Cu-MOF-74 (C$_8$H$_2$Cu$_2$O$_6$) / DFT-HSE06 / maximum absolute local magnetic moment on Cu (atomic-sphere integration) 0.72 μ_B
Eu$_4$NiRe$_2$O$_{12}$ (No. 160) / DFT-HSE06 / maximum absolute local magnetic moment on Eu (atomic-sphere integration) 6.80 μ_B / maximum absolute local magnetic moment on Ni (atomic-sphere integration) 1.67 μ_B / maximum absolute local magnetic moment on Re (atomic-sphere integration) 0.18 μ_B
RbLiFe2Cl8 (C2/m) / DFT-HSE06 / maximum absolute local magnetic moment on Fe (atomic-sphere integration) 3.94 μ_B / maximum absolute local magnetic moment on Cl (atomic-sphere integration) 0.15 μ_B
La6CoBr10 (P-1) / DFT-HSE06 / maximum absolute local magnetic moment on Co (atomic-sphere integration) 1.48 μ_B / maximum absolute local magnetic moment on La (atomic-sphere integration) 0.13 μ_B
CrPa(AsO4)2 (Cm) / DFT-HSE06 / maximum absolute local magnetic moment on Cr (atomic-sphere integration) 3.29 μ_B / maximum absolute local magnetic moment on Pa (atomic-sphere integration) 0.80 μ_B
KPbCu$_2$Br$_6$ (No. 1) / DFT-HSE06 / maximum absolute local magnetic moment on Cu (atomic-sphere integration) 0.43 μ_B
Ba$_2$CaCuV$_2$F$_{14}$ (No. 15) / DFT-HSE06 / maximum absolute local magnetic moment on V (atomic-sphere integration) 1.51 μ_B / maximum absolute local magnetic moment on Cu (atomic-sphere integration) 0.82 μ_B
Ag3TeBr2Cl6 (C2/m) / DFT-HSE06 / maximum absolute local magnetic moment on Br (atomic-sphere integration) 0.15 μ_B / maximum absolute local magnetic moment on Ag (atomic-sphere integration) 0.14 μ_B
ZnNiSnF$_6$ (No. 149) / DFT-HSE06 / maximum absolute local magnetic moment on Ni (atomic-sphere integration) 1.76 μ_B
FrVCl$_3$ (No. 194) / DFT-HSE06 / maximum absolute local magnetic moment on V (atomic-sphere integration) 2.45 μ_B
FeCrIrO6 (P-31c) / DFT-HSE06 / maximum absolute local magnetic moment on Fe (atomic-sphere integration) 4.06 μ_B / maximum absolute local magnetic moment on Cr (atomic-sphere integration) 2.33 μ_B / maximum absolute local magnetic moment on Ir (atomic-sphere integration) 1.06 μ_B / maximum absolute local magnetic moment on O (atomic-sphere integration) 0.10 μ_B
orthorhombic GdTiO$_3$ / DFT-HSE06 / maximum absolute local magnetic moment on Gd (atomic-sphere integration) 6.86 μ_B / maximum absolute local magnetic moment on Ti (atomic-sphere integration) 0.67 μ_B